Simulation summary

C10H16N6S in P-1
functional: r2SCAN+rVV10 shifted to the HSE06 gap
n(589 nm) at 39° from the a axis: 1.68
n (λ = 589 nm, E at 26° to c): 1.77
n(589 nm) at 51° from the a axis: 1.92

Eu3VO5(OH)3 in P21/m
functional: r2SCAN meta-GGA
avg. Bader charge (Eu): 2.01 e
avg. Bader charge (V): 2.29 e
avg. Bader charge (O): -1.25 e
avg. Bader charge (H): 0.56 e

RbTl2BiBr6 in R3
functional: r2SCAN+rVV10
VB1–VB2 splitting: 0.07 eV

Cs2BaThS4 in P2/m
functional: r2SCAN+rVV10
Pugh ratio (K/G): 1.87
longitudinal sound velocity: 3.70 km/s
S-wave velocity VS: 2.07 km/s
average acoustic velocity: 2.30 km/s
Debye temperature TD: 212 K
lower limit of lattice thermal conductivity: 0.42 W m-1 K-1

NaLaScSbO6 in Pc
functional: r2SCAN meta-GGA
number of 5s electrons per antimony atom in filled states: 0.7
Sb 5s-band center vs. VBM (occupied states): -7.29 eV
number of 5p electrons per antimony atom in filled states: 1.0
Sb 5p-band center vs. VBM (occupied states): -4.12 eV
number of 2p electrons per oxygen atom in filled states: 5.0
O 2p-band center vs. VBM (occupied states): -1.68 eV

Tl3Sm3HfS8 in R-3m
functional: r2SCAN+rVV10
average electron effective mass: 0.60 m0

Sc7Cu2Te2 in Imm2
functional: r2SCAN meta-GGA
remark: metallic, and in good metals electrons carry most of the heat
Pugh ratio (K/G): 1.85
longitudinal sound velocity: 5.17 km/s
S-wave velocity VS: 2.90 km/s
average acoustic velocity: 3.22 km/s
Debye temperature TD: 342 K
lower limit of lattice thermal conductivity: 0.77 W m-1 K-1

MnAu14In in Amm2
functional: r2SCAN meta-GGA
volume: 17.7 Å³/atom

Pb2VO(PO4)2 in P21/c
functional: r2SCAN+U
avg. Bader vol. (Pb): 23.0 Å3
avg. Bader vol. (V): 7.4 Å3
avg. Bader vol. (P): 2.8 Å3
avg. Bader vol. (O): 14.9 Å3

Ba2Ir2GaSn3 in Cm
functional: r2SCAN meta-GGA
Ba 5d partial density of states at the Fermi level per eV per Ba atom: 0.53
Ir 5d partial density of states at the Fermi level per eV per Ir atom: 0.61
Ga 4s partial density of states at the Fermi level per eV per Ga atom: 0.046
Ga 4p partial density of states at the Fermi level per eV per Ga atom: 0.46
Sn 5s partial density of states at the Fermi level per eV per Sn atom: 0.040
Sn 5p partial density of states at the Fermi level per eV per Sn atom: 0.44

MnB2S4O16 in P21/c
functional: HSE06 hybrid DFT
calculated bandgap: 6.81 eV

FrTl5Br6 in C2/m
functional: r2SCAN+rVV10
formation energy relative to the convex hull: 45 meV/atom
crystallographic density Dx: 6.30 g/cm³
ΔEf with SOC: -1.011 eV/atom